compound  space group  method  result
BiGeTaO6  Cc  r2SCAN+rVV10  magnetic moment 0.00 Bohr magnetons per atom
FeSr2O4  Cmce  r2SCANh  energy gap at the r²SCANh level 0.99 eV; offset of the lowest direct bandgap above the fundamental bandgap with the r2SCANh hybrid functional 0.06 eV
InFeBr3  Pnma  r2SCAN+U+rVV10  maximum magnetic moment on an individual atom 3.60 μB; Js 0.00 T; energetic preference for ferromagnetism over the lowest-lying alternative ordering -2 meV per magnetic atom
FeLiNa2F6  P2_1/c  r2SCAN+U  cell volume per atom 11.1 Å³/atom